Simulation summary

Calculations on Cs4FeO4 (space group P21/c) with r2SCAN+U yield a number of electrons in occupied 5p states per Cs atom of 5.9, an occupied Cs 5p band center relative to the valence band maximum of -8.44 eV, a number of electrons in occupied 3d states per Fe atom of 5.8, an occupied Fe 3d band center relative to the valence band maximum of -4.61 eV, a number of electrons in occupied 2p states per O atom of 5.2 and an occupied O 2p band center relative to the valence band maximum of -1.79 eV.